Q: What does DFT-PBEsol give for Cs2LiGaH4F2 in C2/m (uniaxially strained by -2% along [001])?
A: The mean atomic volume is 16 Å3/atom.